Simulation summary

When the reaction Al(C2H5)3Cl* + TiCpCl2* → Ti(C2H5)CpCl2* + Al(C2H5)2Cl* on Al-terminated Al3Ti(110) is calculated with rev-vdW-DF2 (remark: this method puts whole depositions too far uphill; a bond is so stretched that an adsorbate may be little more than its pieces), the ΔEr (each adsorbed species calculated separately) is 0.33 eV. We ran PBEsol on the band of the bend of OH bonded to Si (mixed with the Si-O stretch of OH bonded to Si; the higher in wavenumber of 2 such; one mode per cell) at the reacting site before the step O-HfCl3* + N2H4 → O-HfCl2(NHNH2)* + HCl (earlier: HfCl4 binds at O-H and loses Cl as HCl) on (101) surface of α-cristobalite SiO₂ with 4.9 Q³ silanols/nm² (in-plane cell area of 1.6 nm²) (remark: not checked against measurements) and found that its IR intensity per cell with the field normal to the surface is 4.1 km/mol. We ran r2SCAN + T-matrix and Boltzmann transport on nitrogen at an interstitial site (Nᵢ) in 4H-SiC (4H host, 1×10²⁰ defects per cm³ in charge state -1, scattering by free electrons and holes omitted) (remark: this method missed its lab check on dopants that give free carriers; the defect's scattering is probably a little low) and found that its mean phonon-defect scattering rate at 2 THz (force-constant perturbation only) is 0.48 ns⁻¹, its mean phonon-defect scattering rate at 3 THz (force-constant perturbation only) is 3.3 ns⁻¹, its mean phonon-defect scattering rate at 4 THz (force-constant perturbation only) is 20 ns⁻¹, its mean phonon-defect scattering rate at 6 THz (force-constant perturbation only) is 110 ns⁻¹, its mean phonon-defect scattering rate at 8 THz (force-constant perturbation only) is 78 ns⁻¹ and its mean phonon-defect scattering rate at 12 THz (force-constant perturbation only) is 89 ns⁻¹. We ran r2SCAN+rVV10 on a C atom (in C12H33HfN4; bonded to 2 H, N and C; C-N 1.45 Å, C-C 1.52 Å; one of 3 alike) of reacted Hf(NEtMe)4 (turned into C12H33HfN4 (with H from the slab, on O)) on amorphous HfO2 with 6.7 OH per nm² (coverage 0.42 per nm²) (remark: one small patch, and a learned potential made the glass; other products may be lower) and found that its smallest bonded C–H distance is 1.10 angstrom, its longest C-H bond distance is 1.11 angstrom and its height z (z = 0 at the top heavy atom of the adsorbate-free surface) is 2.4 angstrom.